{"formula": "low-cristobalite SiO2(101) (single-silanol coverage: 4.9 nm⁻²)", "case": "band of the bend of SH bonded to Hf (one mode per cell) at the reacting site after the step O-HfI3* + H2S → O-HfI2(SH)* + HI (earlier: HfI4 binds at O-H and loses I as HI), supercell cross-section 1.6 nm²", "xc": "rev-vdW-DF2", "remark": "not checked against measurements; the product may have lower forms", "integrated IR absorption intensity per cell, polarised along the surface normal [km/mol]": 0.9}
{"formula": "InAl7N8", "sg": "Cm", "case": "strontium at the indium position (Sr_In), ordered alloy", "xc": "r2SCAN with HSE06 band edges + a polaron self-interaction correction", "remark": "the host's gap may be too narrow; this method missed its lab check", "acceptor level (-1/0) above E_v [eV]": 1.81, "acceptor level (-1/0) below E_c [eV]": 2.72}